Computed values

Formula; Space group; Method; Density of states within about 0.4 eV of the Fermi level [states/eV per atom]
ReS7TeW3; P3m1; r²SCAN+rVV10; 0.158